Calculated properties

With r2SCAN meta-GGA, we obtain for rhombohedral Al3CrHf2 (space group R-3m, No. 166) a principal EFG component V_zz at the Hf site of 0.97 ×10²¹ V/m², a (V_xx − V_yy)/V_zz at the Hf site of 0.00, a magnitude of e²qQ/h at the Hf site of 78.9 MHz, a highest NQR transition frequency for Hf of 16.9 MHz, a principal EFG component V_zz at the Cr site of 2.80 ×10²¹ V/m² and a (V_xx − V_yy)/V_zz at the Cr site of 0.00.
Calculations on monoclinic CSc3Se2 (space group C2/m, No. 12) with r2SCAN meta-GGA yield a principal EFG component V_zz at the C site of -0.07 ×10²¹ V/m² and a (V_xx − V_yy)/V_zz at the C site of 0.78.
With r²SCAN+U, we obtain for Ac2ScVO6 (space group P21/c) a principal EFG component V_zz at the Sc site of 0.66 ×10²¹ V/m², a (V_xx − V_yy)/V_zz at the Sc site of 0.78, a magnitude of e²qQ/h at the Sc site of 3.53 MHz, a highest NQR transition frequency for Sc of 0.709 MHz, a principal EFG component V_zz at the Ac site of -21.1 ×10²¹ V/m² and a (V_xx − V_yy)/V_zz at the Ac site of 0.39.
With r2SCAN meta-GGA, we obtain for orthorhombic Ge2LaMg5 (space group Immm, No. 71) a principal EFG component V_zz at the La site of 10.5 ×10²¹ V/m², a (V_xx − V_yy)/V_zz at the La site of 0.13, a magnitude of e²qQ/h at the La site of 52.5 MHz, a highest NQR transition frequency for La of 11.2 MHz, a principal EFG component V_zz at the Ge site of 5.16 ×10²¹ V/m² and a (V_xx − V_yy)/V_zz at the Ge site of 0.26.
Calculations on monoclinic Ag3Cu (space group C2/m, No. 12) with r2SCAN meta-GGA yield a principal EFG component V_zz at the Cu site of 0.25 ×10²¹ V/m², a (V_xx − V_yy)/V_zz at the Cu site of 0.37, a magnitude of e²qQ/h at the Cu site of 1.33 MHz and a highest NQR transition frequency for Cu of 0.681 MHz.
With r2SCAN meta-GGA, we obtain for tetragonal AlFeZn2 (space group I4/mmm, No. 139) a principal EFG component V_zz at the Fe site of -1.54 ×10²¹ V/m², a (V_xx − V_yy)/V_zz at the Fe site of 0.00, a principal EFG component V_zz at the Zn site of -1.93 ×10²¹ V/m², a (V_xx − V_yy)/V_zz at the Zn site of 0.00, a magnitude of e²qQ/h at the Zn site of 5.70 MHz and a highest NQR transition frequency for Zn of 1.71 MHz.
Calculations on orthorhombic F5MnRa (space group P2_12_12_1, No. 19) with r²SCAN+U yield a principal EFG component V_zz at the Ra site of -5.95 ×10²¹ V/m², a (V_xx − V_yy)/V_zz at the Ra site of 0.78, a principal EFG component V_zz at the Mn site of -5.47 ×10²¹ V/m², a (V_xx − V_yy)/V_zz at the Mn site of 0.28, a magnitude of e²qQ/h at the Mn site of 43.6 MHz and a highest NQR transition frequency for Mn of 12.9 MHz.
Calculations on rhombohedral BrEu2P (space group R-3m, No. 166) with r²SCAN+rVV10 yield a principal EFG component V_zz at the Eu site of 5.70 ×10²¹ V/m², a (V_xx − V_yy)/V_zz at the Eu site of 0.00, a magnitude of e²qQ/h at the Eu site of 125 MHz, a highest NQR transition frequency for Eu of 37.4 MHz, a principal EFG component V_zz at the P site of 1.25 ×10²¹ V/m² and a (V_xx − V_yy)/V_zz at the P site of 0.00.
Calculations on Ba2Zn3Sn (space group Fmmm) with r2SCAN meta-GGA yield a principal EFG component V_zz at the Sn site of -6.65 ×10²¹ V/m² and a (V_xx − V_yy)/V_zz at the Sn site of 0.17.
Calculations on rhombohedral Ba2PdSi (space group R3m, No. 160) with r²SCAN+rVV10 yield a principal EFG component V_zz at the Pd site of 12.1 ×10²¹ V/m², a (V_xx − V_yy)/V_zz at the Pd site of 0.00, a magnitude of e²qQ/h at the Pd site of 194 MHz, a highest NQR transition frequency for Pd of 58.2 MHz, a principal EFG component V_zz at the Si site of -1.75 ×10²¹ V/m² and a (V_xx − V_yy)/V_zz at the Si site of 0.00.
With r2SCAN meta-GGA, we obtain for orthorhombic Pd6PtW (space group Amm2, No. 38) a principal EFG component V_zz at the W site of -12.5 ×10²¹ V/m² and a (V_xx − V_yy)/V_zz at the W site of 0.28.
Calculations on monoclinic IrY8Zn2 (space group C2/m, No. 12) with r2SCAN meta-GGA yield a principal EFG component V_zz at the Zn site of -4.46 ×10²¹ V/m², a (V_xx − V_yy)/V_zz at the Zn site of 0.46, a magnitude of e²qQ/h at the Zn site of 13.2 MHz and a highest NQR transition frequency for Zn of 3.80 MHz.
Calculations on hexagonal CaCo6Sb4 (space group P-6m2, No. 187) with r2SCAN meta-GGA yield a principal EFG component V_zz at the Ca site of -1.10 ×10²¹ V/m², a (V_xx − V_yy)/V_zz at the Ca site of 0.00, a magnitude of e²qQ/h at the Ca site of 1.08 MHz and a highest NQR transition frequency for Ca of 0.232 MHz.
Calculations on tetragonal Rh5Sb2Y2 (space group P4/mmm, No. 123) with r2SCAN meta-GGA yield a principal EFG component V_zz at the Sb site of 19.0 ×10²¹ V/m², a (V_xx − V_yy)/V_zz at the Sb site of 0.00, a magnitude of e²qQ/h at the Sb site of 250 MHz and a highest NQR transition frequency for Sb of 74.9 MHz.
With r2SCAN meta-GGA, we obtain for orthorhombic BPt8Y2 (space group Amm2, No. 38) a principal EFG component V_zz at the Y site of 3.44 ×10²¹ V/m², a (V_xx − V_yy)/V_zz at the Y site of 0.91, a principal EFG component V_zz at the B site of 1.44 ×10²¹ V/m², a (V_xx − V_yy)/V_zz at the B site of 0.64, a magnitude of e²qQ/h at the B site of 1.41 MHz and a highest NQR transition frequency for B of 0.751 MHz.
Calculations on BaSr2Ge3O9 (space group P-1) with r2SCAN meta-GGA yield a principal EFG component V_zz at the Ba site of 15.7 ×10²¹ V/m², a (V_xx − V_yy)/V_zz at the Ba site of 0.75, a magnitude of e²qQ/h at the Ba site of 89.8 MHz and a highest NQR transition frequency for Ba of 49.0 MHz.
With r2SCAN meta-GGA, we obtain for monoclinic LaNb3O9 (space group P2_1/m, No. 11) a principal EFG component V_zz at the La site of 15.7 ×10²¹ V/m², a (V_xx − V_yy)/V_zz at the La site of 0.13, a magnitude of e²qQ/h at the La site of 78.3 MHz and a highest NQR transition frequency for La of 16.7 MHz.
Calculations on monoclinic P2PdSe3Y6 (space group C2/m, No. 12) with r2SCAN meta-GGA yield a principal EFG component V_zz at the P site of 0.41 ×10²¹ V/m² and a (V_xx − V_yy)/V_zz at the P site of 0.49.
Calculations on MgCo5MnO12 (space group P1) with r²SCAN+U+rVV10 yield a principal EFG component V_zz at the Mg site of -0.83 ×10²¹ V/m², a (V_xx − V_yy)/V_zz at the Mg site of 0.15, a magnitude of e²qQ/h at the Mg site of 4.00 MHz, a highest NQR transition frequency for Mg of 1.19 MHz, a principal EFG component V_zz at the Mn site of 2.82 ×10²¹ V/m² and a (V_xx − V_yy)/V_zz at the Mn site of 0.47.
With r2SCAN meta-GGA, we obtain for trigonal CaCs2H6Ru (space group P-3m1, No. 164) a principal EFG component V_zz at the Cs site of 11.7 ×10²¹ V/m², a (V_xx − V_yy)/V_zz at the Cs site of 0.00, a magnitude of e²qQ/h at the Cs site of 0.967 MHz, a highest NQR transition frequency for Cs of 0.207 MHz, a principal EFG component V_zz at the Ca site of -10.8 ×10²¹ V/m² and a (V_xx − V_yy)/V_zz at the Ca site of 0.00.
With r2SCAN meta-GGA, we obtain for Fe4GaSb12 (space group Im-3) a principal EFG component V_zz at the Fe site of 6.08 ×10²¹ V/m², a (V_xx − V_yy)/V_zz at the Fe site of 0.00, a principal EFG component V_zz at the Ga site of 0.00 ×10²¹ V/m², a principal EFG component V_zz at the Sb site of -19.1 ×10²¹ V/m², a (V_xx − V_yy)/V_zz at the Sb site of 0.65 and a magnitude of e²qQ/h at the Sb site of 251 MHz.
Calculations on trigonal Mo3S2Se4Te2W (space group P3m1, No. 156) with r²SCAN+rVV10 yield a principal EFG component V_zz at the W site of -9.22 ×10²¹ V/m² and a (V_xx − V_yy)/V_zz at the W site of 0.00.
With r2SCAN meta-GGA, we obtain for CsPdP4O12 (space group P21) a principal EFG component V_zz at the Cs site of -9.18 ×10²¹ V/m², a (V_xx − V_yy)/V_zz at the Cs site of 0.60, a magnitude of e²qQ/h at the Cs site of 0.762 MHz and a highest NQR transition frequency for Cs of 0.157 MHz.
Calculations on trigonal Cl9Cr2InK3 (space group P-3m1, No. 164) with r²SCAN+U+rVV10 yield a principal EFG component V_zz at the In site of -1.06 ×10²¹ V/m², a (V_xx − V_yy)/V_zz at the In site of 0.00, a magnitude of e²qQ/h at the In site of 19.7 MHz, a highest NQR transition frequency for In of 3.29 MHz and a principal EFG component V_zz at the Cr site of 0.00 ×10²¹ V/m².
Calculations on triclinic O14P4SrV2 (space group P-1, No. 2) with r²SCAN+U yield a principal EFG component V_zz at the Sr site of 10.3 ×10²¹ V/m², a (V_xx − V_yy)/V_zz at the Sr site of 0.59, a magnitude of e²qQ/h at the Sr site of 75.7 MHz and a highest NQR transition frequency for Sr of 12.3 MHz.
Calculations on hexagonal GeN3Sc4 (space group P6_3/mmc, No. 194) with r2SCAN meta-GGA yield a principal EFG component V_zz at the Ge site of -23.6 ×10²¹ V/m², a (V_xx − V_yy)/V_zz at the Ge site of 0.00, a magnitude of e²qQ/h at the Ge site of 112 MHz and a highest NQR transition frequency for Ge of 18.6 MHz.
With r²SCAN+rVV10, we obtain for orthorhombic Ba3P3Zn (space group Cmce, No. 64) a principal EFG component V_zz at the Zn site of 0.44 ×10²¹ V/m², a (V_xx − V_yy)/V_zz at the Zn site of 0.06, a magnitude of e²qQ/h at the Zn site of 1.29 MHz and a highest NQR transition frequency for Zn of 0.388 MHz.
With r²SCAN+rVV10, we obtain for cubic Bi4Th3 (space group I-43d, No. 220) a principal EFG component V_zz at the Th site of 2.32 ×10²¹ V/m², a (V_xx − V_yy)/V_zz at the Th site of 0.00, a magnitude of e²qQ/h at the Th site of 174 MHz, a highest NQR transition frequency for Th of 52.3 MHz, a principal EFG component V_zz at the Bi site of -6.94 ×10²¹ V/m² and a (V_xx − V_yy)/V_zz at the Bi site of 0.00.
With r2SCAN meta-GGA, we obtain for CeNiAsO (space group P4/nmm) a principal EFG component V_zz at the Ni site of 1.53 ×10²¹ V/m², a (V_xx − V_yy)/V_zz at the Ni site of 0.00, a magnitude of e²qQ/h at the Ni site of 6.00 MHz, a highest NQR transition frequency for Ni of 3.00 MHz, a principal EFG component V_zz at the As site of 1.42 ×10²¹ V/m² and a (V_xx − V_yy)/V_zz at the As site of 0.29.
With r2SCAN meta-GGA, we obtain for SrTa2N4 (space group Cmcm) a principal EFG component V_zz at the Sr site of -7.14 ×10²¹ V/m², a (V_xx − V_yy)/V_zz at the Sr site of 0.14, a magnitude of e²qQ/h at the Sr site of 52.6 MHz, a highest NQR transition frequency for Sr of 8.76 MHz, a principal EFG component V_zz at the Ta site of 15.1 ×10²¹ V/m² and a (V_xx − V_yy)/V_zz at the Ta site of 0.57.
With r2SCAN meta-GGA, we obtain for cotunnite-type H2Sr a principal EFG component V_zz at the Sr site of 2.81 ×10²¹ V/m², a (V_xx − V_yy)/V_zz at the Sr site of 0.93, a magnitude of e²qQ/h at the Sr site of 20.8 MHz and a highest NQR transition frequency for Sr of 3.21 MHz.
With r²SCAN+rVV10, we obtain for orthorhombic Bi2GeLa5 (space group Pnma, No. 62) a principal EFG component V_zz at the Ge site of 4.21 ×10²¹ V/m², a (V_xx − V_yy)/V_zz at the Ge site of 0.21, a magnitude of e²qQ/h at the Ge site of 20.0 MHz, a highest NQR transition frequency for Ge of 3.32 MHz, a principal EFG component V_zz at the Bi site of -10.1 ×10²¹ V/m² and a (V_xx − V_yy)/V_zz at the Bi site of 0.61.